Calculated properties

When the (110) surface of Cs2NaTiCl6 in Fm-3m (14.6 Å film) is calculated with PET-OMat-S (machine-learned potential), the surface formation energy is 0.2 J m⁻².
When the PbVAsO6 (11-20) surface in #149 (film thickness 10.0 Å) is calculated with DFT (PBEsol), the computed direct band gap is 1.582 eV.
When Mn6BSi2 in #189 is calculated with MACE-MPA-0 (machine-learned potential), the cell volume per atom is 11 Å³/atom.
We ran WC on Rb3K2CuAs2 in #166 and found that its cell volume per atom is 32 Å³/atom.
When Re_{Nb} in ferroelectric lithium niobate in #161 (on 1 of 8 sublattice sites) is calculated with r2SCAN meta-GGA (remark: doubtful), the largest local magnetic moment (spin contribution) is 1.000 μB.
We ran DFT (PBEsol) on neutral V_{Hg} in K2HgSnSe4 in #121 (32-atom host supercell) and found that its total spin moment ms of the cell is 1.998 μB and its largest local magnetic moment (spin contribution) is 0.198 μB.
When K_{Sr} (12-fold site) in Sr6ZnIn in #12 (on 1 of 24 sublattice sites) is calculated with DFT (PBEsol), the average DOS within approximately ±0.4 eV of the Fermi level is 0.937 states/eV per atom.
When Sn_{Ge} in stannite-type Cu2ZnGeTe4 (on 1 of 4 sublattice sites) is calculated with HSE06 hybrid DFT, the energy of substitution is -0.3 eV.
We ran BLYP on Ru2Sn3Pb in Fmm2 and found that its formation energy from the elements is 0.2 eV/atom.
We ran PBEsol+DMFT on neutral La_{Ni} in La4NiGa3 in #25 (32-atom host supercell) and found that its largest persistent d-electron local moment in the paramagnet is 0.064 μB and its max. instantaneous d moment is 1.022 μB.
When FePSe in #14 is calculated with r2SCAN meta-GGA, the unit-cell edge length a is 5.709 angstrom, the cell parameter along the b axis is 5.684 angstrom, the unit cell dimension c is 5.768 angstrom, the volumetric mass density is 6.357 g/cm^3, the mean NN distance is 2.290 angstrom and the cell angle beta (conventional cell) is 112.3 °. Experiment gives it a density of 6.2 g/cm³ (arsenopyrite type, 298 K, X-ray density).
We ran r2SCAN meta-GGA on the Pd2Zn3Al2 (001) surface in #12 (film thickness 12.6 Å) and found that its average DOS within approximately ±0.2 eV of the Fermi level is 0.347 states/eV per atom.